formula	symmetry	case	method	remark	result
non-polar orthorhombic (Pbcn) HfO2	-	clamped to the polar phase's (001) plane at +2% biaxial strain, in its own lowest orientation	r2SCAN+rVV10	-	Hf effective coordination number 5.9; mean bond length of hafnium atoms 2.109 Å; O effective coordination number 3.0; mean bond length of oxygen atoms 2.109 Å
a-TiO2 with an OH site density of 4.1 sites/nm²	-	reaction [C6H6N]* + MoCl5 → Cl* + [C6H6N]MoCl4 at a full inhibitor layer of aniline (bound by aniline + OH* → C6H6N* + H2O; 2.7 per nm²), less one molecule per cell,, 1.46 nm² slab cell, gas phase at 10 Pa	transition-state theory on rev-vdW-DF2//r2SCAN+rVV10	not checked against measurements; from a constrained structure, not a true saddle; one patch of a glass that a learned potential made; the products lie above the transition state; with estimated vibrations	Arrhenius activation energy referenced to the adsorbed state at 400 °C 0.16 eV; log10 of the first-order rate constant for reaction of the adsorbed species, in s⁻¹, at 400 °C 12.0; log10 of the reactive uptake coefficient at 400 °C 0.0
a single Ru adatom at a B step (with a triangular microfacet), with Sb in every third site of its edge, of Ru(0001)	-	-	PBEsol	the adatom is metastable, as it's lower once it enters or rearranges the surface; functionals disagree on its spin; the added element's arrangement is assumed	energy at the lower step edge relative to the terrace -0.611 eV
N_O in amorphous In-Ga-Zn-O (In:Ga:Zn = 2:3:1)	-	for EF at the conduction band minimum and ½N2 and ½O2 reservoirs, at the oxygen site formerly bound to gallium at 1.85 and 2.02 Å and indium at 2.09 Å	HSE06 (relaxed in HSE06)	a learned potential made the glass; not checked against measurements, and a related check on crystals missed; one site in one model; includes a lasting rearrangement of the glass	energy of formation for charge state -1 3.81 eV
silicon-I	-	substitutional iron dopant, charge 0, spin 2, about Cs symmetry, nucleus: Si with 4 Si at 2.34 to 2.36 Å, 3.92 Å from the atom with the most spin, mean of 3 alike	PBEsol on HSE06 geometries	not a gapped ground state in this method; the isotropic part lacks core polarization	A_iso(²⁹Si) -5.42 MHz; b(²⁹Si) (A∥ = a + 2b) -1.12 MHz
gas-phase reaction Hf(NiPr2)4 → Hf(NHiPr)(NiPr2)3 + propene	-	-	PBE0-D3(BJ)	not checked against measurements	ΔH‡_298K for a single step 267.2 kJ mol⁻¹; ΔS‡ (298 K, 1 bar), one step -11 J/(mol K)
amorphous ternary oxide containing indium and zinc in a mole ratio of 1 to 3	-	O atom (bonded to 2 In and 2 Zn; 3.87 Å from the defect) at an O vacancy holding one H (charge -1; as H on metal; the missing O was bonded to 1 In and 3 Zn; nearest metals Zn at 2.0 Å, Zn at 2.1 Å, Zn at 2.4 Å, In at 2.5 Å and Zn at 3.1 Å)	HSE06 on r2SCAN geometries	such values missed their lab check; a learned potential made the glass; it may ionize in a larger cell; metals trap two of the electrons, and in HSE06 such forms are almost never as stable as charge +1; includes a lasting rearrangement of the glass	NQCC C_Q for ¹⁷O 3.69 MHz
3-atom Sn cluster on bare NiSi(010), in the setting Pnma, whose b is the shortest axis	-	most stable isomer identified, with any surface reaction	r2SCAN+rVV10	this method missed its lab check; may include a change of the surface itself; it reacts with the surface, and a lower structure may well be missing; the thin slab distorts; the surface is metastable, as it has a lower form	Eb = [n E_adatom/slab − E_cluster/slab − (n − 1) E_slab]/n -0.14 eV; per-atom atomization energy of the supported cluster, to free atoms and the bare surface 4.25 eV
zinc-blende Ge0.5Si0.5	F-43m, cubic	erbium incorporated on the silicon sublattice	r2SCAN with HSE06 band edges	this method missed its lab check	maximum stable charge state 1 e; lowest stable charge state q -1 e
cassiterite (tin dioxide)	-	iron interstitial, q = +3, spin state 2S = 5	PBEsol	rough, as an atom is too loosely held to be harmonic	k_stretch(Fe–O) for the 2 nearest O atoms 10.6 eV/Å²; Fe–O stretching force constant for the 3rd to 6th nearest O atoms 1.2 eV/Å²
aqueous conversion of [Co(C6H4NO2)(H2O)4]⁺ (octahedral, quartet, ligand bound by 1 carboxyl O and 1 ring N) to [Co(C6H4NO2)(H2O)3]⁺ (trigonal bipyramidal, quartet, ligand bound by 1 carboxyl O and 1 ring N)	-	balanced by liquid water; ligand, in any protonation state: picolinate	ωB97M-V/SMD//B3LYP-D4 with no outer waters	not checked against measurements	ΔG° at 25 °C 19.1 kJ mol⁻¹
Σ3 [1-10] asymmetric tilt grain boundary with (55-1)/(117) boundary planes in fcc Au	-	-	PBEsol	not checked against measurements	work of separation of the interface 2.04 J/m2